Rh (fcc) sigma-3 (112)[1-10] symmetric tilt grain boundary containing Ta, solute coverage of one atom per 0.71 nm² | PBEsol (remark: the same calculation in r2SCAN missed its lab check) | E_seg at the most favorable segregation site, relative to a substitutional site in bulk Rh (negative if bound) 0.08 eV